{"compound": "CoCaN3", "space_group": "Pmma, orthorhombic", "method": "HSE06", "calculated energy gap [eV]": 0.00}
{"compound": "TmFeO3", "space_group": "P63cm", "method": "r2SCAN+U", "ΔE to next VB (same spin) [eV]": 0.00}
{"compound": "In3Ca2", "space_group": "Fdd2, orthorhombic", "method": "r2SCAN", "density of states at the Fermi energy [per eV per atom]": 0.39}
{"compound": "Sr6Au5Sn", "space_group": "Immm", "method": "r2SCAN", "mean atomic volume [Å³/atom]": 28.6}